| Crystal | Space group | System | Functional | Ground-state q_Bader(Al) [e] | Defect-induced change in the Bader charge on aluminum [e] |
|---|---|---|---|---|---|
| α-Al2O3 | R-3c | C on Al's site next to interstitial O, charge -1, atom: Al with 6 O at 1.82 to 2.20 Å, 3.2 Å from the defect | r2SCAN | 2.51 | 0.00 |